Calculated properties

crystal & space group & method & minimum optical phonon frequency ω_min at the Γ point (imaginary modes negative) [cm^-1] \\
\hline
CsMgBi & P4/nmm & PBEsol & 46.20 \\
Ti2MoGe2Si4 & C222 & PBEsol & 126.0 \\
Ba2CaB2S6 & C2/m & SevenNet-l3i5 (machine-learned potential) & 41.59 \\
TaSnSe2 & P-6m2 & PBEsol & 29.82 \\
In2GaAlS6 & C2/c & PET-OMAD-S (machine-learned potential) & 42.02 \\
V5Cr4Zn & P4/mmm & PBEsol & 15.88 \\
Ag2CuSbTe4 & I-42m & SevenNet-l3i5 (machine-learned potential) & 26.50 \\
CsTlO2 & R-3m & PBEsol & 52.19 \\
Y2ZrZn3 & P-3m1 & PBEsol & 78.27 \\
AsSBr & P21/m & PET-OMAD-S+D3(BJ) (machine-learned potential) & 76.56 \\
AgCuZn2 & I-4m2 & PET-MAD-S 1.6 (machine-learned potential) & 91.44 \\
Ni2Sn & P6_3/mmc & PBEsol & 53.16 \\
PdNiIn3 & P-3m1 & PBEsol & 56.34 \\
Zn3SeTe2 & Cc & Stillinger-Weber (force field) & 69.74 \\
In3Ga5Se4S4 & Pm & PET-OMat-S+D3(BJ) (machine-learned potential) & 43.50 \\
YFeGe & I4/mmm & SevenNet-l3i5 (machine-learned potential) & 108.9 \\
TiNb2Ru3 & P-3m1 & PBEsol & 73.00 \\
YCo2Zn & R3m & PBEsol & 114.9 \\
NiAg2Cu4 & I4mm & MACE-MPA-0 (machine-learned potential) & 69.22 \\
Co4ZnGa3 & P4/mmm & PBEsol & 103.2 \\
MgHg2Zn2Te5 & Imm2 & PBEsol & 18.16 \\
MgCu6Zn6 & P6/mmm & PET-MAD-S 1.6 (machine-learned potential) & 38.69 \\
ordered Hf0.5Ti0.5Si2 & Pmma & PET-OMat-S (machine-learned potential) & 84.15 \\
Ag7In6 & R-3m & PBEsol & 24.93 \\